crystal & space group & system & method & remark & result \\
\hline
amorphous In-Ga oxide (In:Ga = 1:2) & - & Ga atom (bonded to 4 O; 3.69 Å from the defect) at an O vacancy holding one H (charge +1; as H on metal; the missing O was bonded to 1 In and 2 Ga; nearest metals Ga at 1.9 Å, In at 2.2 Å, Ga at 2.3 Å, Ga at 3.1 Å and Ga at 3.7 Å) & HSE06 on r2SCAN geometries & such values missed their lab check; a learned potential made the glass & NQCC C_Q for Ga-71 18.4 MHz \\
Ru substituting for Si at the (113) twin boundary in C54 TiSi2 & - & 2.79 at./nm² of solute, a < b < c & r2SCAN + Landauer transport & this method missed its lab check on pure metals' clean boundaries; the solute changed the boundary's structure; may not be converged & change in specific resistance relative to the clean grain boundary 0.030 fΩ m²; resistance–area product (RA) 1.70 fΩ m²; electron reflection coefficient R (mean) 50.6 %; Landauer conductance per unit area 0.2969 ×10¹⁵ S/m² \\
rock-salt MgO with 2 Y in place of Mg and 1 vacant Mg site in a 16 f.u. cell & - & minimum-energy configuration among those sampled, fully optimized, C2 symmetry, a ≤ b ≤ c in pseudocubic notation & PBEsol & not checked against measurements; includes local shifts around the defects & average Mg polar off-centering along a 0.000 Å; average polar displacement of Mg along b 0.008 Å; average Mg polar off-centering along c 0.008 Å; ionic dipole moment per unit volume from formal charges 0.4 μC cm⁻² \\
CH2CCHC(a) → CHCCHC(a) + H(a) on the Ir(100) facet & - & - & rev-vdW-DF2 & - & transition-state C–H bond length for the bond being broken 1.46 Å; imaginary frequency of the transition state (magnitude, rigid slab) 712 cm⁻¹; Q_ads^TS (Bader, net) -0.60 e; ZPE correction to E_a,fwd -0.11 eV \\
hydroxyl-covered monoclinic HfO2(-111) with OH densities of 2.3 nm⁻² (terminal) and 2.3 nm⁻² (bridging) & - & Al atom (in C2H6Al; bonded to 2 C, and to 2 O of the surface) of the adsorbed product of the step O-H* + AlMe3 → O-AlMe2* + CH4, at a coverage of 0.76/nm² & HSE06 ΔSCF on r2SCAN+rVV10 geometries & its lab check passed, but had no case like this; its calibration, in a metal, may not carry over; the product may have lower forms & Al 2p3/2 core-level binding energy (CLBE, from the surface's pre-adsorption vacuum level, aligned to one measured peak) 78.04 eV \\
amorphous SiO2 terminated with 2.1 OSiMe3 and 2.1 OH per nm² & - & surface Si atom (bonded to O and 2 C, and to O of the adsorbate; 1.8 Å below the adsorbate-free surface's top heavy atom) beside reacted O3 (turned into CH3O3 (with CH3 from the slab, on Si)), at a coverage of 0.69/nm² & r2SCAN on r2SCAN+rVV10 geometries & one small patch, and a learned potential made the glass; the surface is metastable, as it has a lower form; other products may be lower & atoms-in-molecules (AIM) charge on Si in the ground state 2.98 e; Bader charge on core-ionised Si, counting the hole's positive charge 2.54 e \\
interstitial Ni in amorphous ZrSiO4 & - & in charge state +2, mean value across supercells & DD-PBE0 on r2SCAN geometries & not checked against measurements; a learned potential made the glass & barrier to diffuse 10 Å from its lowest-energy site 2.01 eV \\
CH3Cl on the Hf/N-terminated (100) surface of HfN & - & - & rev-vdW-DF2 & this method missed its lab check on binding energies & ΔG of adsorption at 200 °C and a pressure of 10 Pa, harmonic adsorbate model 0.50 eV; ΔG of adsorption at 300 °C and a pressure of 10 Pa, harmonic adsorbate model 0.71 eV; ΔG of adsorption at 400 °C and a pressure of 10 Pa, harmonic adsorbate model 0.91 eV \\
bare (-111) surface of monoclinic ZrO2 & - & Ga atom (bonded to 3 C, and to O of the surface) of intact adsorbed GaMe3, at a coverage of 0.75/nm² & PBEsol ΔSCF on r2SCAN+rVV10 geometries & its lab check passed, but had no case like this; its calibration, in a metal, may not carry over & Ga 2p3/2 core-level binding energy (CLBE, from the surface's pre-adsorption vacuum level, aligned to one measured peak) 1121.43 eV \\
the gas-phase ion-pair formation e⁻ + NiF(iPr-amd) → Ni(iPr-amd)⁺ + F⁻ + e⁻ & - & iPr-amd: N,N'-diisopropylacetamidinato & PBE0-D3(BJ)//ωB97X-D3(BJ) & not checked against measurements & thermochemical threshold at 0 K 7.89 eV \\
elementary step Ru(PF3)5* → Ru(PF3)4* + PF3* on Ru(0001) in the presence of 1.9 preadsorbed PF3 per nm² & - & supercell area of 1.59 nm² & rev-vdW-DF2 & this method missed its lab check on clean surfaces' barriers; the saddle is mainly another motion than the bond's breaking; the clean surface's value is doubtful; further bonds break past the saddle & TS energy shift, covered minus clean surface, gas-referenced -0.20 eV \\
AlSb & #216 & pure shear stress on the (111) plane in the [-1-12] direction & r2SCAN & - & true (Cauchy) shear stress when sheared by 21% 6.67 GPa; true (Cauchy) shear stress when sheared by 24.5% 7.45 GPa; true (Cauchy) shear stress when sheared by 28% 7.99 GPa; true (Cauchy) shear stress when sheared by 31.5% 7.74 GPa \\
gas-phase dissociative ionization e⁻ + W(vtms)(CO)4 → W(vtms)(CO)3 + CO⁺ + 2 e⁻ & - & vtms: vinyltrimethylsilane & ωB97M-V//ωB97X-D3(BJ) & not checked against measurements & thermochemical threshold at 0 K 15.67 eV \\
amorphous In-Zn oxide (In:Zn = 5:1) & - & Zn atom (bonded to 4 O; 2.29 Å from the defect) at an O vacancy (charge +2; the missing O was bonded to 2 In and 2 Zn; nearest metals Zn at 2.3 Å, In at 2.4 Å, In at 2.4 Å, Zn at 2.7 Å and In at 3.8 Å) & r2SCAN & not checked against measurements; a learned potential made the glass; without the cell's charged background, about 0.2 eV higher per unit of positive charge; with the core hole its sign may differ & Zn 1s BE shift (initial state only) vs. mean Zn BE of the defect-free film 0.64 eV; Zn 1s binding energy shift in the initial-state approximation, relative to the same atom without the defect 0.64 eV \\
4H-CSi & - & complex of B substituting for C and Al substituting for Si, most favourable atomic arrangement for each defect charge & DD-r2SCAN & not checked against measurements & relaxation volume in charge state -1 with the Fermi level at the valence band maximum 8.4 Å3; relaxation volume at charge -1, Fermi level at the bottom of the conduction band 7.9 Å3; ∂E^f/∂ε_biax, (001) plane, tensile ε > 0, q = -1, E_F = VBM -165 meV/%; strain sensitivity of the defect formation energy under [100] uniaxial tensile stress, signed minimum over orientations (q = -1, Fermi level at VBM) -109 meV/%; strain coefficient of the formation energy (tension positive) for uniaxial loading along [100] with free lateral relaxation, most positive over orientations, charge -1, Fermi level at E_V -44 meV/% \\
a-In–Ga–Zn–O with cation ratio In:Ga:Zn = 1:1:4 & - & O atom (bonded to 2 In and 2 Zn at 2.05 to 2.16 Å), sample 5, generated by quenching, no defect introduced & HSE06 on r2SCAN geometries & such values missed their lab check; a learned potential made the glass & ¹⁷O quadrupole coupling constant (C_Q) 2.92 MHz \\
a-In–Ga–Zn–O with cation ratio In:Ga:Zn = 1:1:2 & - & Ga atom (bonded to 4 O; 3.06 Å from the defect) at interstitial H (charge +1; as a hydroxyl; nearest metals Ga at 2.5 Å, In at 2.7 Å, Zn at 2.7 Å, Zn at 2.7 Å and Zn at 2.9 Å) & HSE06 on r2SCAN geometries & such values missed their lab check; a learned potential made the glass & NQCC C_Q for Ga-71 27.5 MHz \\
amorphous oxide of In and Ga in the atomic ratio 1:1 & - & O atom (bonded to 2 In and 2 Ga; 2.11 Å from the defect) at an O vacancy (charge +2; the missing O was bonded to 3 In and 1 Ga; nearest metals In at 2.0 Å, In at 2.1 Å, Ga at 2.3 Å, In at 2.5 Å and Ga at 3.3 Å) & LAK on r2SCAN geometries & such values missed their lab check; a learned potential made the glass & ¹⁷O quadrupole coupling constant (C_Q) -1.77 MHz \\
acid hydrolysis of the Si–O bond in the low-k organosilicate cluster model Si(CH3)(OH)2-OH by aqueous H3O⁺ & - & microsolvated by 3 extra waters, 1 mol/L etchant, associative route & PBE0-D3(BJ)/SMD//B3LYP-D4 & this method missed its lab check; probably too high, as the hydronium must stay beside the bond & ΔG of the reactant complex vs. separated reactants (25 °C) 16.8 kJ mol⁻¹; Gibbs free energy of the intermediate (adduct) relative to the separated reactants at 25 °C 80.5 kJ mol⁻¹; Gibbs energy ΔG of the post-reactive complex relative to the reactants at infinite separation (25 °C) 20.6 kJ mol⁻¹ \\
amorphous oxide of In and Ga in the atomic ratio 3:1 & - & In atom (bonded to 5 O; 3.69 Å from the defect) at an O vacancy (charge 0; the missing O was bonded to 4 In; nearest metals In at 1.5 Å, In at 2.2 Å, In at 2.2 Å, In at 2.5 Å and In at 3.7 Å) & r2SCAN & such values missed their lab check, which had only other elements; a learned potential made the glass; the sign means little, as η is near 1 & ¹¹⁵In nuclear quadrupole coupling constant (C_Q) 274 MHz; η_Q 0.96 \\
antimonselite (Sb2Se3) & - & Ba substituting for Sb, Wyckoff position 4c, coordinated by 6 Se at an average distance of 2.95 Å & r2SCAN+rVV10 with HSE06 band edges & this method missed its lab check & transition level ε(1-/1+) measured from the VBM 0.28 eV; transition level ε(1-/1+) measured down from the CBM 1.14 eV \\
reconstructed hydroxylated tetragonal SrTiO3(001) with SrO termination, μ2-OH bridging two Sr plus lattice OH, after substitution of 6.6 OH/nm² by F & - & reaction OH(surface) + HF(g) → F(surface) + H2O(g), 1.21 nm² supercell & rev-vdW-DF2//r2SCAN+rVV10 & not checked against measurements & average reaction energy from zero to this coverage -0.59 eV; mean energy change of the reaction on going from 5.0 nm⁻² to this coverage -0.46 eV \\
AlN(10-10), with one OH on each top Al and one H on each top N & - & band of the O-H stretch of weakly hydrogen-bonded OH bonded to Al (one mode per cell) at the reacting site after the step O-H* + MoO2Cl2 → O-MoO2Cl* + HCl, 0.9 nm² cell & r2SCAN+rVV10 & the product may have lower forms & ω_harm 3778 cm⁻¹; harmonic vibrational frequency upon H-to-D isotopic substitution 2750 cm⁻¹ \\
free-standing monolayer 1H-MoS2 with three empty S columns encircling one ring and one adsorbed Ca atom & - & - & RPBE on r2SCAN+rVV10 geometries & the same calculation in r2SCAN+rVV10 missed its lab check & penetration transition-state energy vs. free atom -0.89 eV; ΔE_TS for passing through the sheet (ref. adatom on pristine sheet) -0.14 eV \\